Computed values

formula & case & method & remark & result \\
\hline
gas-phase dissociative ionization e⁻ + NC4H8 → C4H7N (SMILES C1=NCCC1) + H⁺ + 2 e⁻ & parent molecule: the neutral radical of the pyrrolidino ligand & r2SCAN-D4//ωB97X-D3(BJ) & not checked against measurements & thermochemical threshold energy at 0 K 15.07 eV \\
gas-phase dissociative electron attachment e⁻ + GaCl2(Me-amd) → GaCl2 + Me-amd⁻ & Me-amd: N,N'-dimethylacetamidinato & PBE0-D3(BJ)//ωB97X-D3(BJ) & not checked against measurements & thermochemical threshold energy at 0 K 2.43 eV \\
interstitial iron within the layer of free-standing single-layer 2H-WSe$_{2}$ & - & rev-vdW-DF2 & - & most stable charge with Fermi level in mid gap 0.00 e \\
SiCl$_{2}$ on H-terminated Si$_{0.5}$Ge$_{0.5}$(100)-(2×1), with one H per dimer atom & coverage 0.82 per nm², intact & r2SCAN+rVV10 & one random arrangement of the alloy; at best metastable, as a reacted form is lower in r2SCAN+rVV10 & deformation energy of the surface 0.15 eV; deformation energy of the adsorbate 0.03 eV; interaction energy of the deformed adsorbate and surface -0.88 eV; nonlocal dispersion term of the adsorption energy -0.29 eV; zero-point energy change on adsorption 0.03 eV; highest harmonic wavenumber of the adsorbate 447 cm-1 \\
amorphous oxide of Ga and Zn in the atomic ratio 5:1 & O atom (neighbours Ga at 1.85 Å (which has 4 O), Ga at 1.92 Å (4 O), Ga at 1.99 Å (4 O); 2.22 Å from the defect) at an O vacancy (charge +2; the missing O was bonded to 4 Ga; nearest metals Ga at 1.9 Å, Ga at 2.1 Å, Ga at 2.2 Å, Ga at 2.4 Å and Ga at 3.6 Å) & LAK ΔSCF on r2SCAN geometries & not checked against measurements; a learned potential made the glass; without the cell's charged background, about 0.2 eV higher per unit of positive charge & core-level O 1s binding-energy shift (relative to its element's mean in the defect-free film) 0.98 eV \\
gas-phase reaction Co(iPr-amd)2 + H2 → CoH(iPr-amd) + HiPr-amd & iPr-amd: N,N'-diisopropylacetamidinato & transition-state theory on PBE0-D3(BJ) & not checked against measurements; the saddle lies below the separated products; oxidative addition wasn't searched & log10 of the rate per molecule in s⁻¹ under 100 Pa of the co-reactant (200 °C) -3.1; log10 of the rate per molecule in s⁻¹ under 100 Pa of the co-reactant (300 °C) -2.0; log10 of the rate per molecule in s⁻¹ under 100 Pa of the co-reactant (400 °C) -1.2 \\
isolated In⁰–Ir⁰ atom pair & lowest electronic state found, relative to the separate atoms & scalar-relativistic PBE0 & not checked against measurements & interaction energy (0.9 Å apart) 462.2 eV; interaction energy (1 Å apart) 291.4 eV \\
SiO2 on Si3N4 & Si atom (bonded to 4 N at 1.66 to 1.75 Å; 5.9 Å into the amorphous Si3N4 from the interface) in a stack & PBEsol ΔSCF on HSE06 geometries & atoms' shifts narrowly missed their lab check; one small model of the interface; the frozen core made Si's shifts 12% too large in test molecules & core-level Si 2p binding-energy shift (relative to the mean line inside the amorphous Si3N4) -0.35 eV; initial-state part of the Si 2p shift (relative to the mean line inside the amorphous Si3N4) -0.40 eV; final-state (screening) part of the Si 2p shift (relative to the mean line inside the amorphous Si3N4) 0.05 eV \\
clean (110) surface of molybdenum & reaction Mo(NtBu)2(NMe2)2 → Mo(NtBu)(NMe2)2* + NtBu* (Mo(NtBu)2(NMe2)2 = bis(tert-butylimido)bis(dimethylamido)molybdenum) at a full inhibitor layer of ethanol (bound by EtOH → C2H5O* + ½ H2; 5.9 per nm²), less one molecule per cell,, 1.54 nm² cell, gas at 10 Pa & transition-state theory on r2SCAN+rVV10 & not checked against measurements; a higher saddle may lie on the way; a lower path may exist; from a constrained structure, not a true saddle; the reference layer relaxed to a lower form; with estimated vibrations & log10 of the prefactor of the reaction from the adsorbed state in s⁻¹ (250 °C) 9.5; log10 of the rate constant of the reaction from the adsorbed state in s⁻¹ (250 °C) -28.6 \\
CH2OH adsorbed on Al/Ir-terminated IrAl(110) & - & RPBE//rev-vdW-DF2 & the same calculation in rev-vdW-DF2 missed its lab check & formation energy (against CH4(g), H2O(g) and H2(g)) 1.47 eV \\
isolated Si⁰–Lu⁰ atom pair & lowest electronic state found, relative to the separate atoms & scalar-relativistic MP2 & not checked against measurements & interaction energy (1.8 Å apart) 2.388 eV; interaction energy (2 Å apart) -0.074 eV; interaction energy (2.2 Å apart) -1.288 eV \\
Ir(EtCp)(cod) adsorbed on Ir(111) precovered with 0.6 (EtCp) per nm² & 1.61 nm² cell, cod: 1,5-cyclooctadiene & r2SCAN+rVV10//rev-vdW-DF2 & the same calculation in rev-vdW-DF2 missed its lab check on clean surfaces & adsorption energy (negative if bound) -1.58 eV \\
gas-phase dissociative ionization e⁻ + AlMe(NH2) → Al(NH2)⁺ + CH3 + 2 e⁻ & - & B2GP-PLYP-D3(BJ)//ωB97X-D3(BJ) & not checked against measurements & thermochemical threshold energy at 0 K 9.98 eV \\
non-crystalline Al$_{2}$SiO$_{5}$ & reaction Al-O + H2O → Al-OH + H-O of one molecule with one Al-O bond, at one 1.8 Å bond picked as typical, with the attacked Al bonded to 4 O, and the leaving O to 3 Al at angles of 123° and 127° to the bond, in the product & r2SCAN+rVV10 & a learned potential made the glass; other bonds change too; the attacked bond doesn't fully break & distance from the attacked Al to the leaving O 1.99 Å; distance from the attacked Al to the molecule's O 1.89 Å; distance from the molecule's O to the transferred H 2.57 Å; distance from the leaving O to the transferred H 1.01 Å \\
SiH$_{2}$ adsorbed at the Ni-terminated (100) face of δ-Ni$_{2}$Si, with axes b < a < c & - & r2SCAN+rVV10//rev-vdW-DF2 & the same calculation in rev-vdW-DF2 missed its lab check & formation energy (against SiH4(g) and H2(g)) -1.43 eV \\
aqueous germanium–hydrogen bond oxidation in the Ge(SiH$_{3}$)$_{2}$(OH)–H cluster model of SiGe with HO$_{2}$⁻ as the oxidizing agent & 3 further explicit waters, etchant at 1 mol/L, multistep oxidation & PBE0-D3(BJ)/SMD//B3LYP-D4 & this method missed its lab check; ωB97M-V's barriers for Ge and SiGe are far above those from measured etch rates & Gibbs energy barrier at 25 °C (largest rise from the reactants or any minimum reached first) 106.7 kJ/mol; log10 of the Eyring rate per bond in s⁻¹ (25 °C, 1 mol/L of etchant) -5.9 \\